DFT results

Formula & Space group & Method & Calculated band gap E$_{g}$ [eV] \\
\hline
ordered Cd$_{0.4}$Mg$_{0.6}$S$_{0.6}$Se$_{0.4}$ & #44 & HSEsol & 2.78 \\
Rh$_{2}$In$_{2}$Sn & #164 & LDA (VWN) & 0.00 \\